Calculated properties

When Co (hcp, P63/mmc) is measured, the work function is 5 eV. Calculations on a (4-1-30)-oriented surface of Co (P63/mmc) (miscut from (10-10), no reconstruction, short first interlayer spacing on the terrace, second-lowest-energy step-edge termination (PBEsol), minimum coordination number 5 at Co) with RPBE on rescaled PBEsol geometries (remark: not checked against measurements) yield a work function Φ of 4.18 eV.